* Te2SeSO8 in Cm: HSE06 (remark: doubtful: the cell and its end members may not have kept one structure) enthalpy of mixing ΔH_mix from the Ima2 end members TeSO4 and TeSeO4 -0.826 meV/atom